Simulation summary

| formula | case | theory | remark | result |
|---|---|---|---|---|
| the reaction cyclo[CH2CH2CH2CH2CH2CH2CH2CH2]* → cyclo[CH2CH2CH2CH2CH2CH2CH2CH]* + H* on Rh(211) | - | optB88-vdW//rev-vdW-DF2 | not checked against measurements | reaction energy for separately adsorbed reactants and products -0.12 eV |
| trivalent silicon defect bonded to three oxygen atoms near the boundary between nitrided SiO2 and (001) silicon | 5.8 Å into the amorphous SiO2 from interface 1, total charge 0, reaction: Si• + H2 → Si-H + H | LC-ωPBE | one path at one site in one model; the same calculation in HSE06 missed its lab check | energy of the initial state with respect to the neutral dangling bond plus free H2 0.57 eV; apparent reaction barrier measured from the isolated neutral dangling bond and gaseous H2 1.00 eV; FS energy referenced to the separated reactants, neutral dangling bond and gas-phase H2 0.69 eV; ΔE(∞), reactants and products each at infinite separation 0.37 eV |
| t-phase Hf0.5Zr0.5O2 (space group P42/nmc) with 6.25 cation% La and 6.25 cation% Ta | in-plane cell vectors of the polar phase's (001) plane scaled by -2% biaxial strain, own orientation of lowest energy, one special quasi-random Hf14Zr14La2Ta2O64 cell | LDA | not checked against measurements | shortest lattice parameter of the pseudocubic cell 4.934 Å; intermediate axis length of the pseudocubic unit cell 5.112 Å; longest pseudocubic lattice parameter 5.149 Å |
| amorphous HfO2 with 6.7 F per nm² | etch step *HfF4 + HF(g) → *HfF4-F + H (on 1 O) (HF splitting its H-F bond), at a site where one Hf atom starts bonded to O at 1.96, O at 2.03, O at 2.03, F at 2.16, F at 2.18, F at 2.25, F at 2.43 Å, 1.19 nm² cell | RPBE//r²SCAN+rVV10 | not checked against measurements; one patch of a glass that a learned potential made; one site of one small amorphous model; the surface is metastable, as it has a lower form | initial-state adsorption energy E_ads (negative values indicate binding) -0.64 eV |
| gallium zinc oxide (amorphous, 1 Ga per 1 Zn) | Ga atom (bonded to 4 O; 2.59 Å from the defect) at interstitial H (charge -1; as H on metal; nearest metals Zn at 1.6 Å, Ga at 2.6 Å, Zn at 2.6 Å, Zn at 3.0 Å and Ga at 3.1 Å) | HSE06 on r²SCAN geometries | such values missed their lab check; a learned potential made the glass; usually not the lowest form at this charge; the sign means little, as η is near 1 | gallium-71 quadrupolar coupling C_Q -10.9 MHz |
| NH2/NH-terminated amorphous Si3N4 (4.3 NH2/nm², 4.3 NH/nm²) | reaction N-H* + Ru(EtCp)(dmpd) → N-Ru(EtCp)* + Hdmpd (Ru(EtCp)(dmpd) = (2,4-dimethylpentadienyl)(ethylcyclopentadienyl)ruthenium) at a full inhibitor layer of acetic acid (bound by AcOH + NH2* → C2H3O2* + NH3; 4.3 per nm²), supercell area of 1.16 nm² | r²SCAN+rVV10 | not checked against measurements; from a constrained structure, not a true saddle; its edge-sharing tetrahedra may be unusually reactive; one patch of a glass that a learned potential made; the slab has a lower form | transition-state energy relative to the separated reactants 1.97 eV; transition-state energy relative to the adsorbed state 2.93 eV; ΔETS = ETS(with inhibitor) − ETS(without inhibitor), best site on each surface 1.66 eV |
| an O vacancy near the interface of amorphous Al2O3 on β-Ga2O3(-201) | 2.6 Å into the amorphous Al2O3 from interface 2, at a site bonded to 3 Al | HSE | one site in one model; includes a wider rearrangement of the stack; not converged with the cell's size; a lower structure may be missing; this method missed its lab check | U_eff = E(q+1) + E(q−1) − 2E(q) at q = +1 -0.96 eV |
| C atom in an interstitial site at the Σ5 (310) symmetric tilt grain boundary with tilt axis [001] in fluorite NiSi2 | one solute per 0.92 nm² of boundary area | GGA-PBEsol | not checked against measurements | ground-state-site segregation energy from an interstitial site in bulk NiSi2 (negative if energetically favourable) -2.25 eV |